Computed values

Task: estimate the HSE06 result for Zn4MnOS4 (Cm, monoclinic).
Answer: computed band gap 2.6 eV

Q: What does r2SCAN give for Ba3Au4Ge4 (Immm)?
A: The formation enthalpy is -0.6 eV atom⁻¹.

Q: What does r2SCAN give for Rb2Zn3SiP4 (C222, orthorhombic)?
A: The V/N is 23 A^3/atom.

Task: estimate the r2SCAN result for CsTh2(PO4)3 (C2/c).
Answer: elastic modulus c44 45.4 GPa, elastic modulus c55 49.6 GPa, elastic modulus c66 28.8 GPa, elastic modulus c15 5.9 GPa, elastic modulus c25 7.1 GPa and elastic modulus c35 0.3 GPa

Task: estimate the r2SCAN result for Cu3Mn4S8 (Cm).
Answer: mean Bader atomic volume of copper 13.1 Å³, mean Bader atomic volume of manganese 10.5 Å³ and mean Bader atomic volume of sulfur 23.1 Å³

Q: What does r2SCAN give for beta-TiFeH (Pmma, orthorhombic)?
A: The mean Bader atomic volume of titanium is 9.9 Å³, the mean Bader atomic volume of iron is 14.9 Å³ and the mean Bader atomic volume of hydrogen is 4.5 Å³.

Q: What does r2SCAN give for UCm4O10 (I4/m)?
A: The formation enthalpy is -3.4 eV atom⁻¹.

Task: estimate the r2SCAN result for InNb6Te8 (P-6).
Answer: real relative permittivity (n² − k²) at 633 nm 13 and imaginary part of the dielectric constant at a wavelength of 633 nm 18

Task: estimate the HSE06 result for Cs3CrO4 (C2, monoclinic).
Answer: magnitude of the largest Cr magnetic moment within atomic spheres 0.78 μ_B

Q: What does r2SCAN give for YSc4Zn5 (P4/mmm)?
A: The Y 4d projected DOS at the Fermi level (states/eV per Y atom) is 1.34, the Sc 3d projected DOS at the Fermi level (states/eV per Sc atom) is 1.24 and the Zn 3d projected DOS at the Fermi level (states/eV per Zn atom) is 0.021.

Task: estimate the r2SCAN+U+rVV10 result for V2Br3Cl (C2/m).
Answer: T_N 22 K, mean-field transition temperature T_MF 89 K, paramagnetic Curie–Weiss temperature -151 K, magnon bandwidth 20 meV and maximum magnon velocity v_max 9.3 km s⁻¹

Q: What does r2SCAN shifted to the HSE06 gap give for GeO2 (germanium(IV) oxide) (C2/c, monoclinic)?
A: The direct-transition absorption onset at α = 1 × 10⁴ cm⁻¹ is 6.11 eV, the computed energy difference ΔE (absorption onset minus band gap) is 0.56 eV, the direct-transition absorption onset at α = 10 × 10⁴ cm⁻¹ is 6.50 eV, the absorption coefficient at 589 nm from direct transitions is 0.00 per μm and the ideal solar cell efficiency η (thickness L = 0.5 μm, direct absorption) is 0.0 %.

Q: What does r2SCAN+rVV10 give for C6H14Cl4N2Pd (P-1, triclinic)?
A: The NN N–H separation is 1.04 Å, the NN H–C separation is 1.09 Å, the NN H–Cl separation is 2.11 Å and the NN Pd–Cl separation is 2.31 Å.

Task: estimate the r2SCAN result for Nb2Cr3Mn (R-3m, rhombohedral).
Answer: optical absorption per unit volume of a small spherical particle in water between 400 and 700 nm 8.8 μm²/μm³ and optical absorption per unit volume of a small spherical particle in water between 700 and 1350 nm 3.1 μm²/μm³

Task: estimate the r2SCAN+rVV10 result for C20H18Br2O4 (P-1).
Answer: m_h* (2° from b) 1.7 m_0, effective hole mass along a direction 13° from the a axis 5.1 m_0 and m_h* (11° from c*) 24 m_0

Q: What does r2SCAN+rVV10 give for LaBiS3 (P21/m, monoclinic)?
A: The electron DOS effective mass is 1.3 m_0, the N_C (300 K) is 3.8e+19 cm⁻³, the splitting between the lowest and second-lowest conduction bands is 0.03 eV, the effective mass of a hole (m*_h) is 3.9 m_0, the DOS effective mass m*_DOS (holes) is 2.7 m_0 and the valence band effective density of states N_v at room temperature is 1.1e+20 cm⁻³.